DFT results

Compound & Case & Functional & Wiberg bond order of the Mn–N(ring) bond & min. Mn–O(aqua) Wiberg bond order (WBO) & Largest Mn–O(water) Wiberg bond index \\
\hline
Mn(C$_6$H$_5$N$_3$)(H$_2$O)$_5$²⁺ (aq) & octahedral, sextet, ligand bound by 1 ring N, protonated at ring N; ligand, in any protonation state: benzotriazole & ωB97M-V/SMD//B3LYP-D4 with no outer waters & 0.19 & 0.14 & 0.15 \\